Simulation summary

Crystal	Case	Method	Remark	r(O–O) [Å]	Highest local vibrational mode frequency of the defect (harmonic, frozen host) [cm-1]	avg. Bader charge per atom of that O [e]
interstitial O in amorphous Ga2O3	charge 0, as a peroxide ion, with O bonded to Ga at 1.97 Å, Ga at 1.98 Å, and O bonded to Ga at 1.94 Å, Ga at 1.95 Å	DFT (r2SCAN)	a learned potential made the glass	1.462	892	-0.72
an interstitial O2 molecule in amorphous InGaZnO4 of low density (4.75 g/cm³)	charge 0, as a triplet O2 molecule, with O bonded to no metal, and O bonded to no metal	DFT (r2SCAN)	a learned potential made the glass	1.205	1611	-0.01
molecular O$_2$ at an interstitial site in a-Ga-Zn-O (Ga:Zn atomic ratio 1:2)	charge -1, as a superoxide ion, with O bonded to Zn at 2.04 Å, Zn at 2.18 Å, and O bonded to no metal	DFT (r2SCAN)	a learned potential made the glass	1.334	1138	-0.40
intact O$_2$ molecule in the interstitial space of amorphous In–Ga–Zn oxide (In/Ga/Zn = 1/2/1)	charge -1, as a superoxide ion, with O bonded to Ga at 2.03 Å, In at 2.40 Å, and O bonded to no metal	DFT (r2SCAN)	a learned potential made the glass	1.335	1144	-0.39
intact O$_2$ molecule in the interstitial space of amorphous In–Ga–Zn oxide (In/Ga/Zn = 1/4/1)	charge 0, as a triplet O2 molecule, with O bonded to Zn at 2.44 Å, and O bonded to no metal	DFT (r2SCAN)	a learned potential made the glass	1.215	1511	-0.09
molecular O$_2$ at an interstitial site in a-In-Ga-O (In:Ga atomic ratio 1:5)	charge -1, as a superoxide ion, with O bonded to Ga at 2.02 Å, and O bonded to Ga at 2.26 Å	DFT (r2SCAN)	a learned potential made the glass	1.320	1192	-0.41
molecular O$_2$ at an interstitial site in a-In-Zn-O (In:Zn atomic ratio 2:1)	charge -2, as a peroxide ion, with O bonded to In at 2.16 Å, In at 2.22 Å, and O bonded to In at 2.21 Å, In at 2.30 Å, In at 2.35 Å	DFT (r2SCAN)	a learned potential made the glass; in a larger cell the conduction band may take its electrons	1.455	932	-0.71
interstitial O in amorphous In-Ga-Zn oxide (In:Ga:Zn = 4:1:1)	charge 0, as a peroxide ion, with O bonded to In at 2.32 Å, In at 2.35 Å, Zn at 2.49 Å, and O bonded to In at 2.24 Å, In at 2.27 Å, In at 2.62 Å	DFT (r2SCAN)	a learned potential made the glass	1.495	836	-0.72